Simulation summary

* hafnium titanium zirconium sulfide HfTiZr2S8 (space group I-42m, no. 121): DFT (PBE) (remark: doubtful) effective mass of electrons 0.63 m₀
* GeSi13 (space group R3m, no. 160): DFT (PBE) effective mass of electrons 0.27 m₀
* 14H-SiC (space group P3m1), -1.5% biaxial strain in the (10-10) plane: DFT (PBEsol) effective mass of electrons 0.44 m₀ [measured: unstrained SiC (phase not stated): electron mass = 0.6 m_e]
* cadmium bromide CdBr2, sheet: rSCAN effective mass of electrons 0.38 m₀
* tungsten oxide WO3 (space group Cmcm, no. 63): vdW-DF-cx effective mass of electrons 0.34 m₀ [measured: WO3 (P21/c): electron mass = 0.9 m_e (298 K, approximate value)]
* barium strontium titanium oxide BaSrTi2O6 (space group Imm2, no. 44), biaxially strained by +2.4% in the (010) plane: DFT (PBE) effective mass of electrons 0.90 m₀
* Li2GeO3 (space group Cmc21, no. 36): r2SCAN meta-GGA effective mass of electrons 0.53 m₀
* scandium niobium oxide ScNbO4 (space group P-4m2, no. 115): DFT (PBE) (remark: doubtful) effective mass of electrons 0.60 m₀